DFT results

Q: What does HSE06 ΔSCF on r²SCAN+rVV10 geometries give for a C atom (in C9H27N3Sn; bonded to H, 2 C and Sn) of reacted Sn(iPr)(NMe2)3 (turned into C9H27N3Sn (with H2 from the slab, on O)) on silanol-terminated SiO2 (α-cristobalite, (101) face) with 4.9 single ≡Si–OH sites per nm² (coverage 0.61 per nm²) (remark: its lab check passed, but had no case like this; other products may be lower)?
A: The core-level C 1s binding energy (from the vacuum level of the adsorbate-free surface, calibrated to one measured line) is 290.53 eV.

Q: What does r²SCAN ΔSCF on r²SCAN+rVV10 geometries give for a C atom (in C4H10Ga; bonded to 2 H, C and Ga; one of 2 alike) of reacted GaEt3 (split into C4H10Ga (on Si) and C2H5 (on Si)) on bare Si(100), with buckled dimers (p(2×2)) (coverage 0.85 per nm²) (remark: its lab check passed, but had no case like this; other products may be lower)?
A: The core-level C 1s binding energy (from the vacuum level of the adsorbate-free surface, calibrated to one measured line) is 288.73 eV.

Q: What does PBEsol ΔSCF on r²SCAN+rVV10 geometries give for a C atom (bonded to 3 H and Al; one of 2 alike) of intact adsorbed AlHMe2 on Ru(0001), with a quarter layer of O in hcp hollows (2×2) (coverage 0.99 per nm²) (remark: its lab check passed, but had no case like this; partly dissociated, with a bond stretched by over 18%; at best metastable, as a reacted form is lower)?
A: The core-level C 1s binding energy (from the Fermi level, calibrated to one measured line) is 282.68 eV.

Task: estimate the RPBE ΔSCF on r²SCAN+rVV10 geometries result for a C atom (in CH3In; bonded to 3 H and In) of reacted InMe3 (split into CH3In (on Cu) and 2 × CH3 (on Cu)) on bare Cu(111) (coverage 1.14 per nm²) (remark: its lab check passed, but had no case like this; other products may be lower; the hole is probably overscreened in this small cell; a charge-transfer final state, so the main line may lie higher).
Answer: core-level C 1s binding energy (from the Fermi level, calibrated to one measured line) 284.01 eV